Calculated properties

LAK on r²SCAN geometries predicts that an O atom (bonded to 2 In and 1 Zn; to 3 In and 1 Zn without the defect; 2.70 Å from the defect) at an O vacancy holding one H (charge -1; as H on metal; the missing O was bonded to 2 In, 1 Ga and 1 Zn; nearest metals Zn at 1.8 Å, In at 1.8 Å, Ga at 1.9 Å, In at 2.7 Å and Ga at 3.3 Å) in a-InGaZnO4 model prepared by cooling at 270 K/ps (remark: such values missed their lab check; a learned potential made the glass; it may ionize in a larger cell; metals trap two of the electrons, and in HSE06 such forms are almost never as stable as charge +1; includes a lasting rearrangement of the glass; the sign means little, as η is near 1) has a quadrupole coupling C_Q of ¹⁷O of 3.94 MHz.